Calculated properties

Crystal  Case  Functional  Remark  ¹⁷O QCC (C_Q) [MHz]
amorphous InGaZnO4  O atom (bonded to 1 In, 1 Ga and 2 Zn; 3.19 Å from the defect) at an O vacancy holding one H (charge -1; as H on metal; the missing O was bonded to 2 In and 1 Zn; nearest metals In at 2.0 Å, In at 2.1 Å, Zn at 2.4 Å, Ga at 2.8 Å and Ga at 2.9 Å)  LAK on r²SCAN geometries  such values missed their lab check; a learned potential made the glass; metals trap two of the electrons, and in HSE06 such forms are almost never as stable as charge +1  -2.63